PBEsol ΔSCF on r²SCAN+rVV10 geometries run on amorphous HfO2 with 6.7 OH per nm², surface O atom (bonded to H and Hf, and to Al of the adsorbate; donating an H bond to O; 0.2 Å below the adsorbate-free surface's top heavy atom) beside the adsorbed product of the step O-AlMe2* + H2O → O-AlMe(OH)* + CH4 (earlier: AlMe3 monomer binds at O-H and loses Me as CH4), coverage 0.84 per nm² (remark: its lab check passed, but had no case like this; one small patch, and a learned potential made the glass; the product may have lower forms) finished: O 1s BE (vs. E_vac of the adsorbate-free surface, one-point calibration to experiment) = 536.27 eV, O 1s relative binding energy (substrate line set to zero) = 1.76 eV